First-principles data

When a freestanding corundum-type Al$_2$O$_3$ (α phase, R$\bar{3}$c) nanosheet with (10$\bar{1}$0) faces and a thickness of 12 cation layers (indexed with a = 4.8 Å, b = 4.8 Å, c = 13.0 Å, coverage of 9 H$_2$O per 62 Å² on each surface) is calculated with PBEsol on r2SCAN+rVV10 geometries (remark: not checked against measurements), the total energy referenced to the bulk alpha phase (corundum structure, R$\bar{3}$c) and isolated H$_2$O molecules (T = 0 K) is -146.8 meV per cation.